Computed values

Crystal, Space group, System, Functional, θD from the mean sound velocity [K]
monoclinic Br1 Cl1 Cu1 Li1, No. 6, 1 + 1 superlattice, PET-OMat-S (machine-learned potential), 195.7
monoclinic Al2 As2 Ga2 P1 Sb1, No. 8, 2 + 2 superlattice, PET-OMAD-S+D3(BJ) (machine-learned potential), 323.6